Simulation summary

compound, space group, system, functional, result
ScGa2AlO6, No. 146, -0.75% biaxial strain in the (0001) plane, MS2, direction-averaged hole mass m_h (harmonic mean) 2.096 m_0
KTlTeH6, No. 131, at 3 GPa, LDA, average volume per atom 13 Å3/atom